{"compound": "Cl-terminated Si(100)-(2×1) (initially one Cl per dimer atom) with 3.4 Cl atoms per nm² replaced by F", "system": "recoil ejection of F from the surface, F atom 0.42 Å below the topmost atom, with 1 F-Si bond to the surface, 6.889 eV recoil along the outward surface normal, 1.18 nm² cell, 0 K, single trajectory", "method": "r²SCAN molecular dynamics", "normal translational energy E_n of F at time 6.74 fs [eV]": 5.21, "normal translational energy E_n of F at time 14.9 fs [eV]": 3.26, "normal translational energy E_n of F at time 25.32 fs [eV]": 1.89, "normal translational energy E_n of F at time 36.3 fs [eV]": 1.24, "normal translational energy E_n of F at time 52.45 fs [eV]": 0.84, "normal translational energy E_n of F at time 71.13 fs [eV]": 0.67}